Computed values

According to vdW-DF, the (110) surface of CaNiGa2 in Cmcm (3.7 Å film) (remark: doubtful: it includes the strain energy of another functional's geometry) has a surface energy σ of 1.01 J/m².